Relaxed structures from a DFT study of Cu on Zn's site at the perfect screw dislocation in ZnSe (F-43m)

They can include metastable forms and reference structures, such as a clean host or a free molecule. Learned potentials proposed many of the starting structures, and made any amorphous part.

The defect in the dipole's cell (CuSe288Zn287, charge +2), relaxed in r2SCAN:
576
Lattice="21.2817 -19.6264 2.0022 20.5827 19.6264 -2.0039 0 0 16.0278" pbc="T T T"
Zn 30.061 10.244 -0.946
Se 13.793 9.322 -0.835
Se 27.726 9.48 -0.749
Zn 16.109 10.139 -0.67
Se 16.102 12.595 -0.673
Se 25.421 6.184 -0.563
Se 20.762 9.387 -0.578
Zn 23.07 10.232 -0.6
Zn 25.376 13.524 -0.622
Se 18.464 6.084 -0.543
Zn 20.768 6.933 -0.509
Se 23.065 12.687 -0.545
Zn 18.412 13.425 -0.549
Zn 18.489 3.632 -0.36
Se 18.387 15.884 -0.4
Zn 20.688 16.736 -0.354
Se 20.564 19.185 -0.069
Zn 16.349 0.342 0.039
Zn 23.24 0.436 0.029
Zn 40.626 0.38 -0.008
Se 14.086 -0.511 0.139
Se 27.789 -0.383 0.083
Zn 21.047 -2.878 0.316
Se 5.647 2.917 0.321
Se 25.727 -3.644 0.413
Zn 35.902 3.605 0.42
Zn 14.109 -2.93 0.536
Zn 28.052 -2.845 0.51
Se 33.625 2.701 0.63
Zn 7.92 3.79 0.591
Se 7.959 6.217 0.713
Se 30.379 -6.981 0.778
Zn 11.806 -6.165 0.916
Se 32.68 -3.835 0.946
Se 11.804 -3.728 0.937
Zn 31.253 6.953 0.919
Se 10.297 9.376 0.94
Zn 32.713 -6.275 1.031
Zn 10.308 6.92 1.048
Se 31.236 9.404 1.02
Zn 12.629 10.143 1.145
Se 9.471 -6.929 1.171
Se 28.903 6.25 1.225
Se 12.676 2.721 1.303
Zn 28.874 3.83 1.329
Se 14.971 6.04 1.324
Se 17.279 9.337 1.348
Zn 26.555 10.281 1.277
Zn 14.937 13.41 1.319
Zn 34.958 -3.092 1.364
Zn 7.098 -2.853 1.441
Zn 17.282 6.879 1.44
Zn 24.247 6.989 1.442
Se 24.245 9.439 1.396
Zn 19.588 10.18 1.422
Se 26.556 12.733 1.358
Se 4.77 -3.644 1.55
Zn 14.981 3.573 1.509
Se 21.946 6.138 1.504
Se 19.581 12.636 1.454
Zn 21.889 13.479 1.471
Se 26.621 2.911 1.621
Se 21.86 15.935 1.628
Se 19.68 2.83 1.675
Zn 21.971 3.689 1.681
Se 34.625 -0.663 1.755
Se 6.874 -0.379 1.837
Zn 2.269 0.432 1.928
Zn 12.783 0.285 2.046
Zn 19.797 0.39 2.015
Se 17.522 -0.472 2.065
Se 24.41 -0.391 2.062
Zn 37.315 0.444 2.059
Zn 26.683 0.481 2.081
Se 19.981 -16.802 2.3
Zn 22.288 -15.942 2.279
Se 22.23 -3.684 2.338
Zn 8.979 0.631 2.261
Zn 4.472 3.74 2.334
Zn 17.575 -2.917 2.356
Zn 24.532 -2.84 2.378
Se 37.048 2.812 2.434
Se 22.279 -13.492 2.452
Zn 17.632 -12.726 2.516
Zn 24.583 -12.637 2.508
Zn 19.94 -9.432 2.536
Se 19.94 -6.978 2.509
Zn 22.246 -6.138 2.491
Se 15.283 -3.756 2.53
Se 15.322 -13.568 2.638
Se 17.631 -10.274 2.611
Se 24.597 -10.184 2.56
Se 26.934 -6.885 2.601
Zn 15.29 -6.2 2.639
Se 29.332 -3.59 2.567
Se 9.134 3.003 2.619
Zn 26.911 -9.344 2.679
Zn 29.268 -6.075 2.744
Zn 32.528 3.631 2.729
Zn 12.981 -9.444 2.818
Se 32.385 -0.45 2.76
Se 12.975 -6.997 2.889
Se 32.438 6.092 2.868
Zn 10.648 -2.855 2.969
Zn 31.716 -2.89 2.955
Se 33.905 -7.03 3.07
Se 11.478 6.076 3.097
Zn 30.061 10.247 3.056
Zn 8.302 -6.088 3.212
Se 10.781 -0.455 3.209
Se 30.178 3.038 3.231
Zn 11.518 3.617 3.214
Se 13.795 9.326 3.176
Zn 13.807 6.869 3.296
Zn 27.722 7.036 3.252
Se 27.728 9.476 3.259
Zn 16.11 10.145 3.335
Se 16.105 12.601 3.33
Se 36.187 -3.758 3.406
Se 8.304 -3.625 3.385
Se 25.424 6.183 3.441
Se 20.762 9.389 3.429
Zn 23.07 10.234 3.407
Zn 25.376 13.526 3.386
Se 18.464 6.087 3.463
Zn 20.768 6.936 3.497
Se 23.064 12.689 3.463
Zn 18.413 13.435 3.46
Zn 38.494 -2.955 3.61
Zn 3.582 -2.848 3.586
Cu 29.557 0.918 3.599
Se 16.194 2.776 3.565
Zn 18.489 3.635 3.647
Zn 25.436 3.74 3.605
Se 18.385 15.891 3.605
Se 23.152 2.876 3.703
Zn 20.686 16.741 3.652
Se 3.442 -0.397 3.895
Zn 5.701 0.498 3.888
Se 20.591 19.191 3.935
Se 38.411 -0.5 3.969
Se 20.964 -0.43 4.044
Zn 16.349 0.343 4.046
Zn 23.24 0.436 4.029
Zn 40.705 0.387 3.968
Se 14.086 -0.511 4.147
Se 27.873 -0.48 4.082
Se 23.467 -16.755 4.257
Zn 18.808 -15.983 4.334
Zn 21.049 -2.877 4.32
Se 5.65 2.92 4.324
Se 18.752 -3.724 4.369
Se 25.73 -3.661 4.409
Se 18.795 -13.537 4.506
Se 25.756 -13.443 4.511
Zn 21.106 -12.689 4.465
Se 21.109 -10.236 4.535
Se 23.422 -6.941 4.504
Zn 18.769 -6.174 4.51
Zn 14.108 -2.929 4.543
Zn 28.067 -2.922 4.517
Zn 35.897 3.604 4.543
Zn 16.467 -9.457 4.629
Zn 23.418 -9.395 4.555
Se 16.463 -7.008 4.632
Zn 25.732 -6.116 4.579
Zn 7.922 3.795 4.596
Zn 14.167 -12.718 4.676
Zn 28.062 -12.608 4.697
Se 28.075 -10.162 4.702
Se 7.961 6.222 4.718
Se 14.152 -10.271 4.795
Se 30.411 -6.944 4.791
Se 33.547 2.854 4.798
Zn 30.409 -9.406 4.908
Zn 11.806 -6.165 4.921
Se 11.803 -3.728 4.944
Zn 33.16 0.436 4.876
Zn 31.251 6.95 4.912
Se 10.298 9.384 4.945
Se 32.776 -3.755 5.014
Se 31.234 9.404 5.021
Zn 32.746 -6.211 5.051
Zn 10.309 6.927 5.053
Se 9.47 -6.927 5.176
Se 28.911 6.214 5.219
Zn 12.628 10.153 5.153
Se 12.677 2.721 5.309
Zn 28.911 3.779 5.268
Se 14.972 6.041 5.331
Zn 26.556 10.28 5.283
Zn 14.947 13.4 5.331
Zn 7.098 -2.852 5.447
Zn 35.067 -2.931 5.44
Zn 17.282 6.882 5.445
Zn 24.248 6.988 5.445
Se 17.279 9.339 5.353
Se 24.246 9.439 5.403
Zn 19.587 10.183 5.429
Se 26.555 12.732 5.366
Zn 14.981 3.574 5.516
Se 21.946 6.139 5.51
Se 19.581 12.639 5.462
Zn 21.888 13.483 5.479
Se 4.768 -3.642 5.557
Se 26.638 2.897 5.599
Se 21.857 15.939 5.637
Se 19.681 2.83 5.68
Zn 21.971 3.69 5.683
Se 6.875 -0.377 5.842
Zn 2.288 0.435 5.934
Se 35.091 -0.526 5.956
Zn 19.799 0.391 6.021
Zn 37.316 0.394 6.014
Zn 26.688 0.463 5.996
Se 17.523 -0.471 6.071
Se 24.418 -0.399 6.056
Zn 12.783 0.285 6.052
Se 19.999 -16.799 6.297
Zn 22.299 -15.936 6.28
Se 22.234 -3.684 6.341
Zn 8.98 0.632 6.266
Zn 4.479 3.742 6.34
Zn 17.576 -2.916 6.362
Zn 24.538 -2.846 6.375
Se 22.282 -13.488 6.457
Zn 17.629 -12.725 6.534
Zn 24.587 -12.638 6.514
Zn 19.941 -9.431 6.543
Se 19.942 -6.977 6.514
Zn 22.248 -6.137 6.495
Se 15.283 -3.755 6.537
Se 37.136 2.807 6.455
Se 17.632 -10.272 6.619
Se 24.594 -10.187 6.566
Se 26.917 -6.902 6.608
Zn 15.29 -6.199 6.645
Se 29.269 -3.648 6.59
Se 9.135 3.005 6.623
Se 15.314 -13.562 6.659
Zn 26.906 -9.357 6.687
Zn 12.979 -9.442 6.824
Zn 29.248 -6.118 6.767
Se 31.789 -0.444 6.818
Se 12.975 -6.996 6.894
Zn 32.439 3.751 6.853
Se 32.407 6.176 6.914
Zn 10.647 -2.855 6.976
Zn 31.608 -2.913 6.967
Se 33.911 -7.02 7.083
Se 11.478 6.078 7.101
Zn 30.06 10.243 7.06
Zn 8.301 -6.087 7.218
Se 10.781 -0.454 7.215
Zn 11.518 3.619 7.219
Zn 27.729 7.017 7.247
Se 13.795 9.327 7.181
Se 30.07 3.064 7.316
Zn 13.806 6.87 7.302
Se 27.731 9.462 7.259
Zn 16.112 10.139 7.345
Se 16.11 12.592 7.344
Se 36.226 -3.781 7.442
Se 8.302 -3.624 7.393
Se 25.428 6.173 7.44
Se 20.761 9.39 7.436
Zn 23.07 10.235 7.413
Zn 25.373 13.526 7.392
Se 18.465 6.086 7.468
Zn 20.768 6.937 7.503
Se 23.062 12.69 7.471
Zn 18.414 13.436 7.471
Zn 38.512 -2.925 7.633
Zn 3.579 -2.847 7.594
Zn 29.889 0.713 7.555
Se 16.194 2.776 7.571
Zn 25.445 3.729 7.588
Se 18.392 15.89 7.625
Se 23.157 2.874 7.7
Zn 18.489 3.634 7.652
Zn 20.688 16.743 7.666
Se 3.448 -0.395 7.907
Zn 5.707 0.498 7.897
Se 38.471 -0.479 7.962
Se 20.971 -0.43 8.046
Zn 23.25 0.435 8.027
Zn 40.74 0.397 7.981
Se 20.604 19.192 7.957
Se 27.859 -0.38 8.087
Zn 16.348 0.342 8.053
Zn 33.812 0.306 8.055
Se 14.085 -0.511 8.153
Se 23.475 -16.75 8.26
Zn 18.851 -15.964 8.343
Zn 21.051 -2.877 8.322
Se 5.653 2.92 8.331
Se 18.754 -3.722 8.374
Se 25.728 -3.64 8.416
Se 18.814 -13.519 8.514
Se 25.76 -13.442 8.518
Zn 21.12 -12.674 8.472
Se 21.116 -10.224 8.543
Se 23.426 -6.93 8.511
Zn 18.77 -6.173 8.516
Zn 28.054 -2.855 8.525
Zn 35.909 3.611 8.506
Zn 16.468 -9.452 8.637
Zn 23.424 -9.384 8.562
Se 16.464 -7.004 8.638
Zn 25.737 -6.1 8.586
Zn 14.108 -2.93 8.55
Zn 7.925 3.792 8.603
Zn 14.165 -12.705 8.698
Zn 28.065 -12.609 8.705
Se 28.076 -10.164 8.71
Se 33.609 2.745 8.706
Se 7.963 6.219 8.726
Se 14.151 -10.258 8.804
Se 30.411 -6.951 8.805
Zn 30.412 -9.409 8.919
Zn 11.806 -6.165 8.928
Se 11.803 -3.728 8.95
Se 32.744 -3.732 9.016
Zn 31.231 6.989 8.959
Se 10.299 9.379 8.954
Se 31.228 9.431 9.043
Zn 32.741 -6.181 9.052
Zn 10.311 6.923 9.061
Se 9.47 -6.929 9.181
Se 28.896 6.24 9.248
Zn 12.627 10.155 9.155
Se 12.675 2.721 9.315
Se 14.972 6.037 9.336
Zn 26.558 10.275 9.282
Zn 14.939 13.395 9.336
Zn 35.054 -2.95 9.432
Zn 28.851 3.817 9.362
Zn 24.25 6.982 9.445
Se 17.281 9.333 9.361
Se 24.248 9.434 9.405
Zn 19.588 10.181 9.437
Se 26.557 12.728 9.368
Zn 7.093 -2.852 9.457
Zn 14.981 3.572 9.523
Se 21.947 6.136 9.513
Zn 17.283 6.876 9.453
Se 19.58 12.638 9.474
Zn 21.887 13.482 9.489
Se 4.763 -3.642 9.567
Se 26.597 2.918 9.625
Se 19.682 2.829 9.684
Zn 21.974 3.687 9.683
Se 21.852 15.938 9.654
Se 35.061 -0.54 9.922
Se 6.865 -0.379 9.859
Zn 2.297 0.436 9.949
Zn 19.799 0.389 10.023
Zn 37.308 0.355 9.983
Zn 26.671 0.499 10.046
Se 17.523 -0.471 10.077
Se 24.415 -0.395 10.063
Zn 12.781 0.286 10.058
Se 20.027 -16.79 10.309
Zn 22.318 -15.927 10.29
Se 22.226 -3.683 10.347
Zn 8.972 0.628 10.281
Zn 4.485 3.743 10.349
Zn 17.578 -2.917 10.369
Zn 24.527 -2.845 10.383
Se 37.13 2.786 10.435
Se 22.291 -13.481 10.464
Zn 17.635 -12.721 10.539
Zn 24.593 -12.634 10.521
Se 19.94 -6.975 10.521
Zn 22.245 -6.137 10.502
Se 15.284 -3.754 10.544
Se 17.632 -10.268 10.626
Se 24.595 -10.184 10.573
Zn 19.941 -9.429 10.551
Se 26.911 -6.901 10.614
Se 29.247 -3.639 10.586
Se 9.132 3.001 10.634
Se 15.323 -13.558 10.663
Zn 26.906 -9.355 10.693
Zn 15.292 -6.197 10.653
Se 31.719 -0.453 10.731
Zn 12.98 -9.435 10.836
Zn 29.236 -6.106 10.765
Zn 32.444 3.651 10.793
Se 12.975 -6.99 10.903
Se 32.411 6.105 10.895
Zn 10.647 -2.856 10.982
Zn 31.577 -2.852 10.987
Se 33.903 -7.018 11.083
Se 11.477 6.073 11.109
Zn 30.055 10.257 11.081
Zn 8.302 -6.089 11.223
Se 10.78 -0.455 11.222
Zn 11.515 3.614 11.227
Se 13.795 9.32 11.182
Se 30.069 3.01 11.33
Zn 13.806 6.864 11.307
Zn 27.713 7.04 11.269
Se 27.724 9.48 11.272
Se 16.108 12.585 11.346
Se 36.212 -3.785 11.446
Se 8.303 -3.626 11.398
Se 20.764 9.385 11.442
Zn 16.111 10.132 11.35
Zn 23.073 10.229 11.418
Zn 25.377 13.522 11.396
Se 18.466 6.084 11.477
Se 25.417 6.186 11.454
Zn 20.771 6.931 11.509
Se 23.066 12.684 11.475
Zn 18.408 13.436 11.48
Zn 38.499 -2.928 11.638
Zn 3.574 -2.847 11.607
Se 16.195 2.775 11.578
Zn 25.418 3.744 11.619
Se 18.372 15.894 11.64
Zn 29.916 0.638 11.678
Se 23.14 2.873 11.712
Zn 18.491 3.631 11.659
Zn 20.672 16.743 11.678
Se 3.431 -0.397 11.934
Zn 33.691 0.308 11.925
Zn 5.691 0.495 11.915
Se 38.452 -0.48 11.968
Zn 23.237 0.434 12.033
Zn 40.724 0.393 11.986
Se 20.544 19.19 11.992
Se 20.962 -0.433 12.053
Se 27.822 -0.382 12.113
Zn 16.349 0.341 12.059
Se 14.085 -0.51 12.16
Se 23.484 -16.749 12.271
Zn 18.841 -15.974 12.34
Zn 21.049 -2.88 12.334
Se 5.647 2.917 12.345
Se 18.752 -3.725 12.383
Se 25.707 -3.648 12.424
Se 18.813 -13.526 12.519
Se 25.762 -13.441 12.525
Zn 21.118 -12.679 12.478
Se 21.112 -10.228 12.55
Se 23.418 -6.935 12.519
Zn 18.768 -6.176 12.525
Zn 28.026 -2.856 12.519
Zn 35.907 3.599 12.474
Zn 16.463 -9.459 12.644
Zn 23.42 -9.388 12.569
Se 16.462 -7.009 12.646
Zn 25.727 -6.106 12.592
Zn 14.109 -2.929 12.557
Zn 7.92 3.789 12.613
Zn 14.155 -12.722 12.697
Zn 28.066 -12.611 12.712
Se 28.074 -10.167 12.716
Se 33.606 2.732 12.689
Se 7.958 6.216 12.735
Se 14.146 -10.272 12.81
Se 30.401 -6.955 12.804
Zn 30.408 -9.412 12.924
Zn 11.807 -6.162 12.937
Zn 31.242 6.957 12.94
Se 11.804 -3.726 12.958
Se 32.723 -3.746 13.013
Se 10.294 9.372 12.96
Se 31.231 9.408 13.042
Zn 32.73 -6.192 13.053
Zn 10.307 6.917 13.068
Se 9.469 -6.92 13.193
Se 28.896 6.242 13.249
Zn 12.626 10.135 13.158
Se 12.676 2.721 13.323
Zn 28.85 3.82 13.344
Se 14.972 6.038 13.343
Zn 26.553 10.283 13.297
Zn 14.931 13.374 13.335
Zn 35.018 -2.959 13.42
Se 17.28 9.334 13.37
Se 24.245 9.437 13.417
Zn 19.589 10.176 13.442
Se 26.556 12.734 13.378
Zn 7.098 -2.855 13.461
Zn 14.981 3.572 13.529
Se 21.945 6.135 13.525
Zn 17.283 6.877 13.461
Zn 24.245 6.987 13.463
Se 19.583 12.633 13.475
Zn 21.891 13.476 13.491
Se 4.769 -3.646 13.57
Se 26.593 2.924 13.635
Se 19.68 2.828 13.695
Zn 21.971 3.687 13.701
Se 21.858 15.933 13.65
Se 35.006 -0.525 13.805
Se 6.872 -0.381 13.862
Zn 2.252 0.429 13.972
Zn 19.8 0.388 14.034
Zn 37.255 0.368 13.957
Se 17.523 -0.472 14.085
Se 24.387 -0.399 14.074
Zn 12.783 0.285 14.066
Zn 26.631 0.502 14.055
Se 20.022 -16.792 14.311
Zn 22.312 -15.931 14.293
Zn 8.977 0.63 14.286
Se 22.226 -3.685 14.36
Zn 17.576 -2.918 14.377
Zn 24.529 -2.847 14.401
Se 37.123 2.791 14.423
Zn 4.469 3.735 14.36
Se 22.288 -13.484 14.471
Zn 17.631 -12.726 14.54
Zn 24.589 -12.638 14.527
Se 19.939 -6.978 14.53
Zn 22.245 -6.139 14.513
Se 17.631 -10.273 14.632
Se 24.589 -10.189 14.58
Zn 19.939 -9.432 14.558
Se 26.898 -6.911 14.62
Se 15.283 -3.756 14.551
Se 29.214 -3.659 14.583
Se 9.133 3.002 14.641
Se 15.321 -13.568 14.662
Zn 26.9 -9.363 14.698
Zn 15.29 -6.201 14.66
Zn 12.977 -9.442 14.841
Zn 29.224 -6.123 14.764
Se 31.62 -0.475 14.757
Zn 32.447 3.653 14.775
Se 12.974 -6.997 14.91
Se 32.416 6.102 14.895
Zn 10.649 -2.855 14.991
Zn 31.532 -2.882 14.961
Se 33.899 -7.042 15.08
Se 11.477 6.074 15.117
Zn 8.302 -6.086 15.236
Se 10.781 -0.454 15.23
Zn 11.517 3.615 15.235
Se 30.068 3.039 15.317
Zn 13.806 6.866 15.316
Zn 27.717 7.04 15.273
Se 36.192 -3.798 15.426
Se 8.305 -3.624 15.407
Zn 3.581 -2.852 15.608
Se 16.194 2.775 15.586
Zn 25.432 3.741 15.641
Zn 38.474 -2.948 15.659
Zn 33.671 0.316 15.741
Zn 29.841 0.689 15.658
Se 23.149 2.875 15.726
Se 3.438 -0.401 15.926
Zn 5.698 0.495 15.913
Se 38.288 -0.485 16.021
Se 20.964 -0.431 16.066
Se 23.463 -16.755 16.284
Zn 18.838 -15.973 16.336
Se 18.751 -3.725 16.39
Se 18.811 -13.528 16.522
Se 25.751 -13.449 16.534
Zn 21.117 -12.68 16.484
Se 23.425 -6.933 16.528
Zn 18.767 -6.176 16.532
Se 21.114 -10.229 16.557
Zn 16.462 -9.461 16.65
Zn 23.421 -9.387 16.578
Zn 25.735 -6.102 16.606
Zn 14.158 -12.725 16.695
Zn 28.056 -12.62 16.72
Se 28.062 -10.177 16.723
Se 16.462 -7.011 16.653
Se 14.147 -10.275 16.815
Zn 30.396 -9.435 16.932
